Calculated properties

tetragonal CuAgIn12Bi2 (I4/mmm) by GAM => volume per atom 26.7 Å3/atom
monoclinic SrCa2In2As4 (C2/m) by HSE06 => volume per atom 29.3 Å3/atom